DFT results

formula; space group; theory; remark; result
LaBiO2S; P21/m; r2SCAN; doubtful; hole mass (harmonic mean over directions) 1.428 m_e
SiSb2Te4; R-3m; HSE06; -; computed band gap 0.40 eV